DFT results

Formula & Symmetry & Method & Directional harmonic mean hole mass ⟨1/m_h*⟩⁻¹ [mₑ] \\
\hline
SbSCl & Pnma & DFT (LDA) & 0.695 \\